With HSE06@PBE, we obtain for rhombohedral GaAlPSb (R3m, #160) a calculated smallest direct gap of 0.909 eV. With HSE06@PBE, we obtain for HgGa2S4 (Ama2) a calculated band gap of 1.62 eV. Experimentally, HgGa2S4 (phase not stated) has a band gap of 2.84 eV (direct). Calculations on HfP2S6 (Fdd2) (-1% biaxial strain in the (001) plane) with TPSS yield a calculated band gap of 2.49 eV. With r2SCAN+rVV10, we obtain for PbSi3C (C2/m) (at 8 GPa) a density of states within about 0.2 eV of the Fermi level of 0.194 states/eV per atom. Calculations on tetragonal Hf₂MnCo (P4/mmm, #123) (P4/mmm ordering, 67% unlike pairs) with DFT-PBEsol yield a volume of 14.9 Å³/atom. Calculations on orthorhombic Cd₂Zn₃Se₄Te (Imm2, #44) with revPBE yield a calculated smallest direct gap of 0.541 eV. Calculations on CsCuVN2 (P-4m2) with PET-OMat-S (machine-learned potential) yield a formation energy of -0.23 eV/atom. With hybrid DFT (HSE06), we obtain for a sheet of MgZnAsCl a calculated band gap of 1.52 eV.